Computed values

La2PdN2 (I4/mmm) by DFT (r2SCAN) -> density 7.660 g/cm³, mean distance to the nearest neighbour 2.224 Å, mean distance from Pd to its 2 nearest neighbours 2.125 Å
tetragonal Zr-Ti-Ni-Al compound ZrTiNi₄Al₂ (No. 123) by DFT (r2SCAN) -> density of states within about 0.4 eV of the Fermi level 0.697 states/eV per atom
monoclinic silver aluminum telluride Ag₂AlTe₃(0 1 0) surface (No. 9), 13.3-Å-thick slab by DFT-PBEsol -> density of states within about 0.2 eV of the Fermi level 0.659 states/eV per atom
V2W2BC3 (Cm) by SCAN -> density of states within about 0.4 eV of the Fermi level 0.468 states/eV per atom